Task: estimate the GGA-PBEsol result for LaPdTe [P-6m2, hexagonal] (remark: without LO-TO splitting).
Answer: highest Γ-point phonon frequency 194 cm^-1

Q: What does SCAN+rVV10 give for TiIr2Zn [P4/mmm, tetragonal]?
A: The formation enthalpy is -0.8 eV per atom.